We ran B3LYP-D4/C-PCM on the first transition state in the aqueous cleavage of the Si-O bond of Si(OH)2F-OH by F⁻ with NH4⁺ (3 further explicit waters, etchant at 1 mol/L, its parts already together, associative path; at this point: Si-F forms) and found that its Si-O distance (bond to the leaving group) is 1.626 Å, its magnitude of the imaginary frequency is 124 cm-1, its Si-F distance (forming bond) is 2.333 Å and its angle between the forming bond and the bond to the leaving group is 86 degrees. We ran B3LYP-D4/C-PCM on the first transition state in the aqueous cleavage of the Si-O bond of Si(CH3)3-OH (a cluster model of a low-k organosilicate) by OH⁻ (3 further explicit waters, etchant at 1 mol/L, associative path; at this point: Si-O forms) and found that its Si-O distance (bond to the leaving group) is 1.762 Å, its magnitude of the imaginary frequency is 116 cm-1, its Si-O distance (forming bond) is 2.339 Å and its angle between the forming bond and the bond to the leaving group is 175 degrees. We ran B3LYP-D4/C-PCM on the fourth intermediate in the aqueous cleavage of the Si-O bond of SiF3-OAl(OH)3⁻ (a cluster model of a silicate of Al) by HF (3 further explicit waters, etchant at 1 mol/L, associative path; at this point: adduct) and found that its Si-O distance (bond to the leaving group) is 1.903 Å. When the second transition state in the aqueous cleavage of the Si-O bond of Si(C2H5)(CH3)2-OSiH3 (a cluster model of a silylated oxide or low-k film) by HF2⁻ (3 further explicit waters, etchant at 1 mol/L, associative path; at this point: Si-O breaks and H transfer) is calculated with B3LYP-D4/C-PCM, the Si-O distance (bond to the leaving group) is 2.292 Å and the magnitude of the imaginary frequency is 121 cm-1. When the first intermediate in the aqueous cleavage of the Si-O bond of Si(OH)F2-OH by H2PO4⁻ (3 further explicit waters, etchant at 1 mol/L, associative path; at this point: adduct) is calculated with B3LYP-D4/C-PCM, the Si-O distance (bond to the leaving group) is 1.679 Å. When the intermediate formed during Si–O scission of Si(OH)F₂-OSiH₃ (SiO₂ model cluster) by OH⁻ in water (1 further explicit water, etchant at 1 mol/L, associative path; at this point: adduct) is calculated with B3LYP-D4/C-PCM, the Si-O distance (bond to the leaving group) is 1.671 Å. When the first intermediate on the reaction path for Si–O cleavage by H₂PO₄⁻(aq) in SiO₂ modeled as the Si(OSiH₃)₂(OH)-OH cluster (3 further explicit waters, etchant at 1 mol/L, associative path; at this point: adduct) is calculated with B3LYP-D4/C-PCM, the Si-O distance (bond to the leaving group) is 1.656 Å. When the fourth transition state in the aqueous cleavage of the Si-O bond of Si(OSiH3)3-OH (a cluster model of SiO2) by water (helped by ethylenediamine) (3 further explicit waters, etchant at 1 mol/L, associative path; at this point: Si-O breaks and H transfer) is calculated with B3LYP-D4/C-PCM, the Si-O distance (bond to the leaving group) is 2.279 Å and the magnitude of the imaginary frequency is 112 cm-1. When the intermediate in the aqueous cleavage of the Si-O bond of Si(NH2)3-OSiH3 (a cluster model of silicon oxynitride) by OH⁻ with N(CH3)4⁺ (3 further explicit waters, etchant at 1 mol/L, its parts already together, associative path; at this point: adduct) is calculated with B3LYP-D4/C-PCM, the Si-O distance (bond to the leaving group) is 1.802 Å. We ran B3LYP-D4/C-PCM on the first transition state in the aqueous cleavage of the Si-O bond of Si(CH2Cl)(CH3)2-OSiH3 (a cluster model of a silylated oxide or low-k film) by OH⁻ (3 further explicit waters, etchant at 1 mol/L, associative path; at this point: Si-O forms) and found that its Si-O distance (bond to the leaving group) is 1.717 Å, its magnitude of the imaginary frequency is 94 cm-1, its Si-O distance (forming bond) is 2.511 Å and its angle between the forming bond and the bond to the leaving group is 177 degrees. When the saddle point on the gas-phase ligand-exchange path from Si(OCH₃)₄ + SiH₃N(CH₃)₂ to Si(N(CH₃)₂)(OCH₃)₃ + SiH₃OCH₃ (reaction step 1 of 2 on the singlet potential energy surface) is calculated with ωB97X-D3(BJ), the Si-O distance (bond that the reaction breaks) is 1.76 Å, the Si-O Mayer bond order (bond that the reaction breaks) is 0.79, the Si-N distance (bond that the reaction breaks) is 1.84 Å, the Si-N Mayer bond order (bond that the reaction breaks) is 0.78, the Si-N distance (bond that the reaction forms) is 1.98 Å and the Si-N Mayer bond order (bond that the reaction forms) is 0.71. When the first intermediate in the aqueous cleavage of the Si-O bond of SiF3-OSi(OH)3 (a cluster model of SiO2) by H3PO4 (2 further explicit waters, etchant at 1 mol/L, associative path; at this point: adduct) is calculated with B3LYP-D4/C-PCM, the Si-O distance (bond to the leaving group) is 1.640 Å. When the second transition state in the aqueous cleavage of the Si-O bond of Si(OH)2F-OH by water (3 further explicit waters, in pure water, associative path; at this point: 2 H transfers) is calculated with B3LYP-D4/C-PCM, the Si-O distance (bond to the leaving group) is 1.678 Å and the magnitude of the imaginary frequency is 585 cm-1. When the second transition state in the aqueous cleavage of the Si-O bond of SiH(SiH3)2-OH (a cluster model of silicon) by OH⁻ (3 further explicit waters, etchant at 1 mol/L, associative path; at this point: Si-O breaks and H transfer) is calculated with B3LYP-D4/C-PCM, the Si-O distance (bond to the leaving group) is 2.503 Å and the magnitude of the imaginary frequency is 63 cm-1. When the third transition state in the aqueous cleavage of the Si-O bond of Si(OH)F2-OH by H2F3⁻ (3 further explicit waters, etchant at 1 mol/L, associative path; at this point: Si-O breaks) is calculated with B3LYP-D4/C-PCM, the Si-O distance (bond to the leaving group) is 3.059 Å and the magnitude of the imaginary frequency is 35 cm-1. When the first transition state in the aqueous cleavage of the Si-O bond of Si(CH3)2-O in the ring Si(CH3)2O(SiH2O)3 (a cluster model of a low-k organosilicate) by HF2⁻ (3 further explicit waters, etchant at 1 mol/L, associative path; at this point: Si-F forms) is calculated with B3LYP-D4/C-PCM, the Si-O distance (bond to the leaving group) is 1.742 Å, the magnitude of the imaginary frequency is 102 cm-1, the Si-F distance (forming bond) is 2.158 Å and the angle between the forming bond and the bond to the leaving group is 176 degrees. When the second transition state in the aqueous acid hydrolysis of the Si-O bond of Si(OSiH₃)F₂-OSiH₃ (a cluster model of SiO₂) by H₃O⁺ (6 further explicit waters, etchant at 1 mol/L, associative path; at this point: H transfer) is calculated with B3LYP-D4/C-PCM, the Si-O distance (bond to the leaving group) is 1.647 Å and the magnitude of the imaginary frequency is 447 cm-1. We ran B3LYP-D4/C-PCM on the first transition state in the aqueous cleavage of the Si-O bond of Si(OSiH3)(OH)2-OSiH3 (a cluster model of SiO2) by acid hydrolysis with H3O⁺ (2 further explicit waters, etchant at 1 mol/L, associative path; at this point: Si-O forms and H transfer) and found that its Si-O distance (bond to the leaving group) is 1.760 Å, its magnitude of the imaginary frequency is 309 cm-1, its Si-O distance (forming bond) is 2.149 Å and its angle between the forming bond and the bond to the leaving group is 178 degrees. We ran B3LYP-D4/C-PCM on the second transition state in the aqueous cleavage of the Si-O bond of SiF3-OGa(OH)2(H2O) (a cluster model of a silicate of Ga) by HF (3 further explicit waters, etchant at 1 mol/L, associative path; at this point: H transfer) and found that its Si-O distance (bond to the leaving group) is 1.675 Å and its magnitude of the imaginary frequency is 495 cm-1. When the TS for the homogeneous vapor-phase exchange of ligands that converts Ta(CH₃O)₅ and Si₂H₆ into TaH(CH₃O)₄ and CH₃OSiH₂SiH₃ (reaction path with spin multiplicity 1) is calculated with ωB97X-D3(BJ), the Si-O distance (forming bond) is 1.87 Å and the Si-O Mayer bond order (forming bond) is 0.57. We ran B3LYP-D4/C-PCM on the fourth transition state in the aqueous cleavage of the Si-O bond of SiF3-OAl(OH)3⁻ (a cluster model of a silicate of Al) by HF with H3O⁺ (3 further explicit waters, etchant at 1 mol/L, its parts already together, associative path; at this point: H transfer) and found that its Si-O distance (bond to the leaving group) is 1.816 Å and its magnitude of the imaginary frequency is 290 cm-1. We ran B3LYP-D4/C-PCM on the first transition state in the aqueous cleavage of the Si-O bond of SiH2(SiH3)-OH (a cluster model of silicon) by F⁻ (3 further explicit waters, etchant at 1 mol/L, associative path; at this point: Si-F forms) and found that its Si-O distance (bond to the leaving group) is 1.690 Å, its magnitude of the imaginary frequency is 114 cm-1, its Si-F distance (forming bond) is 2.261 Å and its angle between the forming bond and the bond to the leaving group is 79 degrees. When the second transition state in the aqueous acid hydrolysis of the Si-O bond of Si(OH)₂F-OSi(OH)₃ (a cluster model of SiO₂) by H₃O⁺ (1 further explicit water, etchant at 1 mol/L, associative path; at this point: H transfer) is calculated with B3LYP-D4/C-PCM, the Si-O distance (bond to the leaving group) is 1.808 Å and the magnitude of the imaginary frequency is 461 cm-1. When the first transition state in the aqueous cleavage of the Si-O bond of Si(CH2OH)(OH)2-OSiH3 (a cluster model of a low-k film or a silane's monolayer) by OH⁻ (3 further explicit waters, etchant at 1 mol/L, associative path; at this point: Si-O forms and H transfer) is calculated with B3LYP-D4/C-PCM, the Si-O distance (bond to the leaving group) is 1.676 Å, the magnitude of the imaginary frequency is 163 cm-1, the Si-O distance (forming bond) is 2.371 Å and the angle between the forming bond and the bond to the leaving group is 176 degrees. We ran B3LYP-D4/C-PCM on the first transition state of Si-O bond breaking in the wet etching of SiO₂ by aqueous H₂F₃⁻ (cluster model Si(OH)F₂-OSi(OH)₃) (3 further explicit waters, etchant at 1 mol/L, associative path; at this point: Si-F forms) and found that its Si-O distance (bond to the leaving group) is 1.609 Å, its magnitude of the imaginary frequency is 193 cm-1, its Si-F distance (forming bond) is 2.277 Å and its angle between the forming bond and the bond to the leaving group is 84 degrees. We ran B3LYP-D4/C-PCM on the second transition state in the aqueous cleavage of the Si-O bond of SiF3-OSi(OH)3 (a cluster model of SiO2) by H2O2 (keeping its O-O bond) (3 further explicit waters, etchant at 1 mol/L, associative path; at this point: Si-O forms) and found that its Si-O distance (bond to the leaving group) is 1.683 Å, its magnitude of the imaginary frequency is 40 cm-1, its Si-O distance (forming bond) is 2.549 Å and its angle between the forming bond and the bond to the leaving group is 81 degrees. We ran B3LYP-D4/C-PCM on the fourth transition state in the aqueous cleavage of the Si-O bond of SiF3-OSi(OH)F2 (a cluster model of SiO2) by water (helped by H3PO4) (3 further explicit waters, etchant at 1 mol/L, associative path; at this point: Si-O breaks) and found that its Si-O distance (bond to the leaving group) is 2.178 Å and its magnitude of the imaginary frequency is 124 cm-1.